Computed values

Calculations on Hf2BN (R-3m) with r²SCAN yield an E_form of -1.33 eV atom⁻¹.
With self-consistent phonons (a learned potential corrected by r²SCAN, on DFT's structure as the potential relaxed it when warm), we obtain for cubic Na3PSe4 (I-43m) a temperature above which the structure is dynamically stable by SCPH with a machine-learning potential corrected to r2SCAN of 450 K, a static ω of the softest cell-doubling phonon (T = 300 K, SCPH, r²SCAN-corrected ML potential) of -12 1/cm, a static SCPH frequency of the lowest zone-center optical mode at 300 K using an r2SCAN-corrected MLIP of 64 1/cm, a lowest optical phonon frequency at q = 0 in the static limit, if the mode is polar, at 300 K from SCPH with a machine-learned potential corrected to r2SCAN of 64 1/cm, a static ω_min in the supercell (SCPH, r2SCAN-corrected ML potential, T = 300 K) of -12 1/cm and an anharmonicity measure σ at 300 K from SCPH with an r2SCAN-corrected potential of 0.26.